| Formula | Space group | System | Theory | Result |
|---|---|---|---|---|
| Fe$_2$PdPt | Pmmm, orthorhombic | in the Fe$_2$PtNi lattice | DFT (PBE) | mean nearest-neighbor separation 2.614 Å; mean bond length between the Pd site and its 12 nearest neighbours 2.620 Å |
| CoFe$_2$Ni | P$\bar{6}$m2, hexagonal | (11$\bar{2}$0) plane strained biaxially by +2%, remaining dimensions unchanged | DFT (PBEsol) | mean nearest-neighbor separation 2.453 Å; smallest first-neighbour distance of iron 2.453 Å; distance from Fe to its farthest first-shell neighbor 2.538 Å |
| silica | P4$_2$/mnm, tetragonal | in the GeO$_2$ lattice | DFT (PBEsol) | mean nearest-neighbor separation 1.863 Å; mean bond length between the Si site and its 6 nearest neighbours 1.893 Å |
| ordered Ga$_{0.5}$Al$_{1.5}$O$_3$ | R$\bar{3}$, rhombohedral | uniaxially strained by +3% along [0001], zero transverse strain | DFT (PBEsol) | mean nearest-neighbor separation 1.880 Å; smallest first-neighbour distance of oxygen 1.855 Å; distance from O to its farthest first-shell neighbor 2.035 Å |